DFT results

| crystal | symmetry | case | theory | result |
|---|---|---|---|---|
| hexagonal Ta₂VN₃ | P6̄m2 | - | PBEsol | density of states within about 0.2 eV of the Fermi level 0.078 states/eV per atom; shear modulus (Hill average) 254.2 GPa; Young's modulus (Hill average) 615.1 GPa; elastic constant C11 655.9 GPa; elastic constant C12 201.7 GPa; elastic constant C13 151.1 GPa |
| Nb2ZrC3 | P-3m1 | - | optB88-vdW | density of states within about 0.2 eV of the Fermi level 0.315 states/eV per atom |
| trigonal TaRuCN | P3m1 | - | LDA | density of states within about 0.2 eV of the Fermi level 0.346 states/eV per atom; mean Fermi velocity 5.892 10⁵ m/s |
| tetragonal TiMoN | I4̄m2 | - | r2SCAN | density of states within about 0.2 eV of the Fermi level 0.463 states/eV per atom |
| rhombohedral TiTaC₂ | R3̄m | - | PBEsol | density of states within about 0.2 eV of the Fermi level 0.293 states/eV per atom; mean Fermi velocity 6.799 10⁵ m/s; shear modulus (Hill average) 222.0 GPa; Young's modulus (Hill average) 534.9 GPa; elastic constant C11 594.6 GPa; elastic constant C12 146.6 GPa |
| L12 MgAg3 | Pm-3m | -2.4% biaxial strain in the (001) plane, other dimensions held | WC | density of states within about 0.2 eV of the Fermi level 0.265 states/eV per atom; mean Fermi velocity 12.74 10⁵ m/s; mean in-plane stress, positive in tension -5.377 GPa |
| tetragonal diplatinum silicide | I4/mmm | +0.75% uniaxial deformation along [100] | PBE | density of states within about 0.2 eV of the Fermi level 0.259 states/eV per atom; mean Fermi velocity 10.28 10⁵ m/s; energy relative to the unstrained cell 0.435 meV/atom; uniaxial stress, positive in tension 1.148 GPa |
| orthorhombic WMoGeSi | Pmm2 | - | PBE | density of states within about 0.2 eV of the Fermi level 0.367 states/eV per atom; mean Fermi velocity 4.191 10⁵ m/s |
| trigonal PdPtSn₂ | P3̄m1 | - | LDA | density of states within about 0.2 eV of the Fermi level 0.416 states/eV per atom; mean Fermi velocity 8.792 10⁵ m/s |
| trigonal NiAl₂ | P3̄m1 | - | RPBE | density of states within about 0.2 eV of the Fermi level 0.404 states/eV per atom; mean Fermi velocity 6.067 10⁵ m/s |
| trigonal PbGaGeH | P3m1 | - | PBEsol | density of states within about 0.2 eV of the Fermi level 0.149 states/eV per atom |
| C15 ZrV₂ | - | - | optB88-vdW | density of states within about 0.2 eV of the Fermi level 1.661 states/eV per atom |